Computed values

When the gas-phase reaction Al(N(CH3)2)2F → Al(N(CH3)2)2 + F is calculated with a collision-limit estimate on ωB97M-V//PBE0-D3(BJ) with Lindemann falloff (remark: not checked against measurements), the upper-limit log10 k (k in s⁻¹) at 300 °C with 100 Pa of N2 as bath gas is -44.0.
We ran HSE06 on r²SCAN geometries on an In atom (bonded to 5 O; 3.87 Å from the defect) at interstitial H (charge -1; as a hydroxyl; nearest metals Ga at 2.5 Å, In at 2.6 Å, Ga at 2.7 Å, In at 2.7 Å and In at 3.5 Å) in amorphous ternary oxide containing indium and gallium in a mole ratio of 1 to 2 (remark: such values missed their lab check, which had only other elements; a learned potential made the glass; metals trap two of the electrons, and in HSE06 such forms are almost never as stable as charge +1; includes a lasting rearrangement of the glass) and found that its ¹¹⁵In NQCC (C_Q) is -170 MHz.
We ran B3LYP-D4/C-PCM with no outer waters on aqueous [SnF2(OH)4]²⁻ (octahedral, singlet) and found that its d(O–H) of the most positively charged hydrogen is 0.969 Å, its zero-point energy (ZPE) is 141.3 kJ/mol and its coordination number of Sn is 6.
We ran HSE06 (partly with r²SCAN force constants) + T-matrix and Boltzmann transport on the Na_Al defect in zinc-blende aluminum monophosphide (defects of charge -2 at 1 × 10²⁰ cm⁻³, no scattering by free electrons or holes) (remark: the same calculation in r2SCAN missed its lab check on dopants that give free carriers) and found that its κL (300 K, defect mass perturbation only) is 104 W m⁻¹ K⁻¹.
When gaseous Ta(O)H2 (name: dihydridooxotantalum) is calculated with ωB97X-D3(BJ), the Hirshfeld atomic charge of Ta is 0.66 e, the Hirshfeld atomic charge of O is -0.37 e, the Hirshfeld charge on each H atom is -0.14 e, the unpaired spin population on tantalum from Hirshfeld analysis is 1.00, the unpaired spin population on oxygen from Hirshfeld analysis is -0.01 and the Hirshfeld spin population on each H atom is 0.01.
When the P21/c monoclinic phase of ZrO2 with N dopants at 3.12% of anion sites and charge-neutralizing O vacancies at 1.56% of sites (epitaxially constrained to the polar phase's -2% biaxially strained (001) plane, in its own most stable orientation, Zr32O61N2 cell) is calculated with HSE06 on r²SCAN+rVV10 geometries (remark: not checked against measurements), the theoretical E_gap (counting any defect levels) is 4.73 eV.
We ran PBE0-D3(BJ) on the gas-phase reaction Hf(OtBu)4 + H2S → Hf(OtBu)3(SH) + tBuOH (remark: not checked against measurements) and found that its reaction enthalpy change, ΔH_rxn (298 K) is 30.3 kJ/mol and its ΔS of reaction at T = 298 K and p = 1 bar is 11 J/(mol K).
When one In atom on free-standing monolayer 1H-MoTe2 with two Te vacancies, one in each face and as close as they can be is calculated with r²SCAN+rVV10 (remark: not checked against measurements; the top is a crossing of two electronic states; assumes that the spin changes freely; leaving the opening costs more), the through-sheet diffusion barrier from where the atom lands is 1.07 eV and the penetration barrier through the sheet from the most stable site is 1.16 eV.